β-silicon nitride, Ge$_{Si}$–Ge$_{Si}$ complex, charge -2 by r²SCAN (remark: such values missed their lab check) -> initial-state N 1s binding-energy shift from the perfect crystal (one atom 1.0 Å from the defect's centre) -1.49 eV, initial-state N 1s binding-energy shift from the perfect crystal (one atom 2.0 Å from the defect's centre) -1.73 eV, initial-state N 1s binding-energy shift from the perfect crystal (one atom 2.6 Å from the defect's centre, the 3rd highest in value of 3 sorts there) -3.33 eV, initial-state N 1s binding-energy shift from the perfect crystal (one atom 2.6 Å from the defect's centre, the 2nd highest in value of 3 sorts there) -1.79 eV, initial-state N 1s binding-energy shift from the perfect crystal (one atom 2.6 Å from the defect's centre, the highest in value of 3 sorts there) -0.88 eV, initial-state Si 2p binding-energy shift from the perfect crystal (one atom 2.6 Å from the defect's centre, the lower in value of 2 sorts there) -1.28 eV